DFT results

With r2SCAN+rVV10, we obtain for the reaction Si3H8(g) + H* → SiH3* + Si2H6(g) (exchange with a surface group; the molecule's Si atom gives one of its own H atoms to the leaving group, and takes the surface's) at a surface Si atom on hydrogen-passivated silicon (111) surface (periodic surface cell, 1.15 nm²) (remark: not checked against measurements; a higher saddle may lie on the way) an activation barrier (from the adsorbed state) of 1.82 eV, a transition-state energy (relative to the separated reactants) of 1.55 eV, a reverse barrier (from the adsorbed products) of 2.03 eV and an overall barrier (largest rise from any state to a later one, desorption included) of 1.82 eV.